With r2SCAN ΔSCF on r2SCAN+rVV10 geometries, we obtain for a surface Al atom (bonded to 4 N; 0.1 Å above the adsorbate-free surface's top heavy atom) beside reacted F2 (split into 2 × F (on Al)) on pristine AlN (10-10) facet (coverage 1.08 per nm²) (remark: its lab check passed, but had no case like this; its calibration, in a metal, may not carry over; other products may be lower) an Al 2p3/2 BE (vs. E_vac of the adsorbate-free surface, one-point calibration to experiment) of 78.34 eV.
Calculations on a surface Al atom (bonded to 3 O, and to Cl of the adsorbate; 0.4 Å above the adsorbate-free surface's top heavy atom; Al-O 1.69 to 1.84 Å, Al-adsorbate Cl 2.28 Å; one of 2 alike) beside the adsorbed product of the step SiCl3* → SiCl2* + Cl* (earlier: Si2Cl6 dissociates at its bond to SiCl3; SiCl3 = trichlorosilyl) on bare α-Al2O3(0001) (coverage 0.73 per nm²) with HSE06 ΔSCF on r2SCAN+rVV10 geometries (remark: its lab check passed, but had no case like this; its calibration, in a metal, may not carry over; the product may have lower forms) yield an Al 2p3/2 BE (vs. E_vac of the adsorbate-free surface, one-point calibration to experiment) of 79.50 eV.